gaseous GaH(OH2), name: aquahydridogallium / binary-encounter-Bethe (BEB) theory on G0W0 levels//ωB97X-D3(BJ) (remark: not checked against measurements) / electron energy E_max at peak ionization cross section: 68 eV
gaseous MgH(NiPr2), name: (diisopropylamido)hydridomagnesium / binary-encounter-Bethe (BEB) theory on Hartree-Fock orbitals with an ωB97M-V threshold (remark: not checked against measurements) / electron energy E_max at peak ionization cross section: 72 eV